PET-OMAD-S+D3(BJ) (machine-learned potential) run on Sc4Rh5In (space group P4/mmm), (110) surface, 4.5 Å film finished: surface energy per unit area = 2.18 J/m2
PBEsol run on tetragonal Au₂Nb (space group I4/mmm, tetragonal), (001) facet, t_film = 18.1 Å finished: work function φ = 4.54 eV
HSE06 run on rhombohedral LaGaO3 (space group R-3c) finished: a = 5.530 Å, unit-cell edge length c = 13.33 Å [observed: a = 5.543, c = 13.437 Å (trigonal)]
PBEsol run on tetragonal In₇Rh₅ (space group I4mm, tetragonal) finished: DOS near EF (about ±0.4 eV) = 0.593 states/eV per atom
PBEsol+D3(BJ) run on trigonal Ca₄Sr₂Ba (space group P3m1, trigonal) finished: DOS near EF (about ±0.4 eV) = 1.446 states/eV per atom
r2SCAN run on rhombohedral KCsO₈BrCl (space group R3m, rhombohedral) finished: VRH shear modulus G = 7.24 GPa, E_Hill = 19.12 GPa, energy of mixing ΔE_mix (reference states: CsKO₈Cl₂ and CsKO₈Br₂, both in space group R-3m) = 1.159 meV per atom, Poisson's ratio (Voigt–Reuss–Hill average) = 0.321, longitudinal sound speed in the polycrystalline material = 2.906 km s⁻¹, isotropic aggregate VS = 1.493 km s⁻¹
PBEsol run on tetragonal SnCu₈Ge (space group P422, tetragonal) finished: formation enthalpy = 0.14 eV atom⁻¹
vdW-DF2 run on CaY2Te3 (space group P-3m1), (11-20) surface, 6.5 Å film (remark: doubtful: it includes the strain energy of another functional's geometry) finished: surface energy per unit area = 0.66 J/m2
PBEsol run on rhombohedral Mn₃N₂ (space group R-3c, rhombohedral), (0001) facet, t_film = 9.1 Å finished: work function φ = 5.45 eV
PET-MAD-S 1.6 (machine-learned potential) run on tetragonal Sr₈Sb₅S (space group I-4, tetragonal), neutral vacant Sb site (Va_Sb) (site 1 of 2), 28 atoms per supercell, pure elements as reference finished: formation enthalpy = 1.80 eV
mBEEF run on tetragonal Al₅Pd (space group I4/mcm, tetragonal), Zn at the Pd position (Zn_Pd), on 1 of 8 sublattice sites (remark: doubtful: it includes the strain energy of another functional's geometry) finished: energy of substitution = 2.91 eV
r2SCAN run on monoclinic Ru₂GeSi (space group P2₁, monoclinic), (001) facet, t_film = 9.5 Å finished: avg. NN distance rNN = 2.398 Å, slab thickness between the outermost nuclei = 8.644 Å, smallest interatomic separation = 2.324 Å
PBEsol run on orthorhombic InTi₅ (space group Amm2, orthorhombic) finished: formation enthalpy = -0.05 eV atom⁻¹
optB88-vdW run on CsLuTe2 (space group R-3m), neutral Te interstitial, 28-atom cell, from the pure elements (remark: doubtful: it includes the strain energy of another functional's geometry) finished: formation enthalpy = 1.88 eV
vdW-DF-C09 run on trigonal Al₂Ga₃Y (space group P-3m1, trigonal), (11-20) facet, t_film = 9.0 Å (remark: doubtful) finished: DOS near EF (about ±0.2 eV) = 0.631 states/eV per atom
r2SCAN+rVV10 run on rhombohedral Co₂Ir₂Ru (space group R-3m, rhombohedral), (10-11) facet, t_film = 9.1 Å (remark: doubtful: it includes the strain energy of another functional's geometry) finished: surface energy per unit area = 3.11 J/m2